| formula | symmetry | case | functional | remark | result |
|---|---|---|---|---|---|
| vacancy-compensated Ba-doped Hf0.25Zr0.75O2 (monoclinic, P21/c) with 6.25% Ba on cation sites and 3.12% vacancies on O sites | - | stress-free, one quasi-random Zr23Hf7Ba2O62 cell | GGA-PBEsol | - | mean static dielectric constant at fixed strain 20.7; smallest principal component of the clamped static dielectric tensor 17.1; intermediate principal static dielectric constant at constant strain 22.4; largest principal static dielectric constant at fixed strain 22.7 |
| amorphous multicomponent oxide with In, Ga and Zn cations in a mole ratio of 4:1:1 | - | O atom (bonded to 1 In, 1 Ga and 2 Zn; 3.67 Å from the defect) at interstitial H (charge -1; as a hydroxyl; nearest metals In at 2.6 Å, In at 2.6 Å, Zn at 2.7 Å, In at 2.8 Å and In at 2.8 Å) | r²SCAN | not checked against measurements; a learned potential made the glass; metals trap two of the electrons, and in HSE06 such forms are almost never as stable as charge +1; without the cell's charged background, about 0.2 eV higher per unit of positive charge; with the core hole its sign may differ | initial-state ΔBE(O 1s) vs. the O mean in the defect-free film -0.12 eV; initial-state O 1s core-level binding energy shift relative to the same atom in the defect-free structure -0.07 eV |
| bilayer-stepped 4H-SiC(000-1), otherwise H-saturated | - | reaction Cl* + H* → HCl(g) (recombinative desorption) at an atom of a step's edge and a top atom bonded to it (Si-Cl and C-H), 2.62 nm² cell | RPBE//r2SCAN+rVV10 | r2SCAN+rVV10 missed its lab check on barriers; the saddle may be that of another motion | energy barrier 3.34 eV; reverse barrier from the adsorbed products 0.02 eV; overall energy barrier including desorption (largest rise from any state to a later one) 3.34 eV |
| gaseous WFCl | - | name: chlorofluorotungsten | binary-encounter-Bethe (BEB) theory on Hartree-Fock orbitals with an ωB97M-V threshold | not checked against measurements; its ionization threshold is unsure; Hartree-Fock's electronic state may differ from DFT's; a ground state's spin is unsure | electron-impact total ionization cross section (TICS) at 10 eV 0.167 Å²; electron-impact total ionization cross section (TICS) at 12 eV 0.551 Å²; electron-impact total ionization cross section (TICS) at 15 eV 1.45 Å²; electron-impact total ionization cross section (TICS) at 20 eV 3.33 Å²; electron-impact total ionization cross section (TICS) at 30 eV 5.93 Å²; electron-impact total ionization cross section (TICS) at 50 eV 7.97 Å² |
| B-Ta2O5 | C2/c | Se on O's site, on the 8f site with 2 Ta neighbours at a mean 1.92 Å | G0W0 from r2SCAN + r2SCAN relaxation energies | the host's gap is unsure; not converged with the cell's size; not checked against measurements | trap level E_t − E_v (0/2+) 2.77 eV |
| Ge(110) covered with hydrogen except at the reacting site | - | band of the bend of GeH bonded to four Ge (2 modes per cell) at the reacting site after the step GeH3* → GeH* + H2(g) (at two bonded surface atoms (Ge-GeH3 and Ge-H)), 1.4 nm² cell | GGA-PBEsol | the product may have lower forms | ω_harm (intensity-weighted mean) 538 1/cm |
| slab model of the monoclinic HfO2 (111) surface (P21/c, free-standing, 5 cation layers) | - | at +1.5% biaxial strain, bare | r2SCAN+rVV10 | the same calculation in HSE06 missed its lab check; the k-mesh can miss a band edge | ionisation energy I from bulk E_v (mean of top and bottom faces) 7.23 eV |
| gaseous GaCl2(PMe3) | - | name: dichloro(trimethylphosphine)gallium | ωB97M-V//ωB97X-D3(BJ) | not checked against measurements | adiabatic ionization potential 5.98 eV |